Calculated properties

Compound & Space group & Case & Functional & Remark & Relative energy E$_{rel}$ (reference: Cmc21 ordering) [meV per atom] \\
\hline
InSbTe3 & Cm & - & HSE06+D3(BJ) & doubtful: it includes the strain energy of another functional's geometry & 7.774 \\
NaSnBr3 & P1 & Cm order with 14% unlike pairs & PET-MAD-S 1.6 (machine-learned potential) & doubtful: it includes the strain energy of another functional's geometry & 3.869 \\
BaCaHgP2 & P1, no. 1 & P1 ordering, 64% unlike pairs & vdW-DF-cx & doubtful: it includes the strain energy of another functional's geometry & 73.98 \\